DFT results

Calculations on AlEt3 adsorbed on fluorinated α-Al2O3(0001), with 15.3 bridging F per nm² (coverage 0.73 per nm², intact) with r2SCAN+rVV10 yield a smallest interatomic distance between non-bonded adsorbate Al and surface F atoms of 3.34 Å.